Computed values

Compound & Symmetry & System & observed & Theory & Remark & Result \\
\hline
CdAl4As4S & R3m & +0.75% biaxial strain in the (0001) plane & - & DFT-PBEsol & - & computed smallest valence-to-conduction band gap at the same k-point 1.430 eV \\
rutile MgF$_{2}$ & - & - & optical gap 11.8 eV (single crystal) & HSE06@PBE & - & computed smallest valence-to-conduction band gap at the same k-point 9.342 eV \\
InGaS$_{2}$Se & Cmc2$_{1}$ & -2.25% uniaxial strain along [010], other dimensions held & - & HSE06+D3(BJ) & - & computed smallest valence-to-conduction band gap at the same k-point 2.542 eV; energy relative to the unstrained structure 1.991 meV per atom; uniaxial tensile stress (negative in compression) -1.347 GPa \\
KTaF$_{6}$ & Fm$\bar{3}$m & - & - & DFT-HSE06 & - & computed smallest valence-to-conduction band gap at the same k-point 8.698 eV \\
Sn$_{4}$PbTe$_{5}$ & I4 & - & - & HISS & doubtful: the cell's symmetry or starting geometry may have kept it from a lower structure & computed smallest valence-to-conduction band gap at the same k-point 0.465 eV \\
Cs$_{2}$BaSn$_{2}$Te$_{4}$ & C2/m & - & - & DD-RSH-CAM & - & computed smallest valence-to-conduction band gap at the same k-point 1.402 eV \\
LaAgMo2O8 & I-4 & - & - & RS-DDH+SOC & - & computed smallest valence-to-conduction band gap at the same k-point 4.470 eV \\
In$_{4}$AlGaP$_{2}$As$_{4}$ & Cm & - & - & PBE0 & doubtful: the k-mesh, or the interpolation on it, may be too coarse & computed smallest valence-to-conduction band gap at the same k-point 1.544 eV \\
rhombohedral S & R-3 & at 0.5 GPa & - & HISS & - & computed smallest valence-to-conduction band gap at the same k-point 3.854 eV \\
SrPbS$_{2}$ & R$\bar{3}$m & - & - & DFT-HSE06 & - & computed smallest valence-to-conduction band gap at the same k-point 2.477 eV \\
SnPb$_{3}$STe$_{3}$ & Pmm2 & - & - & B3LYP & doubtful & computed smallest valence-to-conduction band gap at the same k-point 1.170 eV \\
SrCaCu$_{2}$As$_{2}$ & P$\bar{3}$m1 & - & - & DFT-HSE06 & doubtful & computed smallest valence-to-conduction band gap at the same k-point 1.036 eV \\